DFT results

- PbSnSeTe (space group R-3m), Br substituting for Te (next to 6 Sn), 1 in 8: HSE06 hybrid DFT (remark: doubtful: it includes the strain energy of another functional's geometry) substitutional energy 0.14 eV
- stannite Ag₂ZnSnS₄, As_Sn, 1/4 substitution: DFT-LDA substitutional energy 1.48 eV
- Sc₄RuAg (space group #123), Os_Ru, 1/4 substitution: r2SCAN meta-GGA substitutional energy 0.21 eV
- Pd₂In₃ (space group #164), Cu_In (11-fold site), 1/18 substitution: vdW-DF (remark: doubtful: it includes the strain energy of another functional's geometry) substitutional energy 0.41 eV
- B1 ZrC, Mn_Zr, 1/16 substitution: r2SCAN+rVV10 (remark: doubtful: it includes the strain energy of another functional's geometry) substitutional energy 3.80 eV
- Fr₅AuBr₄ (space group #69), Se_Br (site 2 of 2), 1/12 substitution: r2SCAN meta-GGA substitutional energy 2.96 eV
- ZrTi6Sn4 (space group C2/m), Al substituting for Sn (12-fold site), 1 in 12: vdW-DF2 (remark: doubtful: it includes the strain energy of another functional's geometry) substitutional energy -0.05 eV
- Ta₂Nb₁₀Sn₃As (space group #47), Sb_Sn (next to 12 Nb), 1/6 substitution: DFT (PBEsol) substitutional energy -0.48 eV
- Mg₂Rh (space group #140), Li_Mg, 1/16 substitution: HSE06 hybrid DFT substitutional energy 0.82 eV
- Sc₃Ir₂CoSn₃ (space group #189), Nb_Sc, 1/9 substitution: r2SCAN meta-GGA substitutional energy 1.30 eV
- A15 Nb3Sn (space group Pm-3n), In substituting for Nb, 1 in 24: r2SCAN meta-GGA substitutional energy 0.34 eV
- Ta₇Mo (space group #123), Re_Mo, 1/4 substitution: PET-OMat-S (machine-learned potential) substitutional energy -0.64 eV
- pyrochlore Ca₂Nb₂O₇, Ru_Ca, 1/8 substitution: DFT-LDA (remark: doubtful: it includes the strain energy of another functional's geometry) substitutional energy 8.73 eV
- Sn4S3Se5 (space group P3m1), As substituting for Se (site 2 of 5), 1 in 15: rev-vdW-DF2 (remark: doubtful) substitutional energy 1.50 eV
- CuGa2Te4 (space group P-42m), Sb substituting for Te, 1 in 16: r2SCAN meta-GGA substitutional energy 0.73 eV
- φ-Mn₃Al₁₀, As_Al (12-fold site), 1/20 substitution: PET-OMat-S (machine-learned potential) substitutional energy 0.46 eV
- In₄Ga₄P₃As₅ (space group #156), Sn_P (next to 3 Ga and 1 In), 1/9 substitution: DFT-LDA (remark: doubtful: it includes the strain energy of another functional's geometry) substitutional energy 1.13 eV
- Zr₃Nb₂Sn₃ (space group #193), In_Sn, 1/12 substitution: PET-OMat-S (machine-learned potential) substitutional energy 0.62 eV
- KGeTe3 (space group P-1), Ba substituting for K, 1 in 6: DFT-LDA (remark: doubtful: it includes the strain energy of another functional's geometry) substitutional energy -1.38 eV
- Hf₂Zr₃Sb₃ (space group #193), Ta_Hf, 1/8 substitution: MS1 (remark: doubtful: it includes the strain energy of another functional's geometry) substitutional energy 0.85 eV
- VNi₂Al (space group #123), Cu_Ni, 1/16 substitution: HSE06 hybrid DFT substitutional energy 0.82 eV
- Sr₄GaBi (space group #15), Pb_Bi, 1/4 substitution: PET-OMat-S (machine-learned potential) substitutional energy 0.65 eV
- TaNbMo₂ (space group #123), W_Ta, 1/8 substitution: SevenNet-l3i5 (machine-learned potential) substitutional energy 0.34 eV
- chalcopyrite-type ZnSnSb₂, Cu_Sn, 1/8 substitution: SevenNet-0 (machine-learned potential) substitutional energy 0.93 eV
- CdAs₂ (space group #98), Li_As, 1/16 substitution: r2SCAN meta-GGA substitutional energy 1.05 eV
- Mg3Ir2ZnSi2 (space group P3m1), Cu substituting for Mg (next to 4 Ir, 4 Mg and 3 Si), 1 in 12: optB88-vdW (remark: doubtful: it includes the strain energy of another functional's geometry) substitutional energy 0.69 eV
- WFe₄Zn (space group #216), Au_Fe, 1/16 substitution: HSE06 hybrid DFT (remark: doubtful: it includes the strain energy of another functional's geometry) substitutional energy 0.22 eV
- rhombohedral Zn₂GeO₄, Al_Zn (site 1 of 2), 1/12 substitution: MACE-MPA-0 (machine-learned potential) substitutional energy -3.25 eV
- Ti₂AlN MAX phase, F_N, 1/8 substitution: SevenNet-l3i5 (machine-learned potential) substitutional energy 0.70 eV
- GaAlNP (space group #8), Sb_P (site 2 of 3), 1/9 substitution: PET-MAD-S 1.6 (machine-learned potential) substitutional energy 2.75 eV
- Ag₂GaGeTe₄ (space group #82), Fe_Ga, 1/4 substitution: r2SCAN+rVV10 (remark: doubtful: it includes the strain energy of another functional's geometry) substitutional energy 0.34 eV
- Sr₄PSe₂ (space group #11), Sb_P, 1/4 substitution: DFT (PBEsol) substitutional energy -0.07 eV